4H-SiC (space group P63mc), Nb on Si's site, 4H polytype, quasi-cubic (k) Si site, charge +1, no free-carrier scattering, 1e20 defects/cm³, averaged over directions by HSE06 (partly with r2SCAN force constants) + T-matrix and Boltzmann transport (remark: the same calculation in r2SCAN missed its lab check on dopants that give free carriers; the defect's scattering is probably a little low; from a small supercell, whose images affect the defect strongly) => lattice thermal conductivity at 300 K (free paths limited by boundaries to 20 nm) 25.7 W/(m K), lattice thermal conductivity at 300 K (free paths limited by boundaries to 100 nm) 53.7 W/(m K), lattice thermal conductivity at 300 K (free paths limited by boundaries to 1000 nm) 88.0 W/(m K)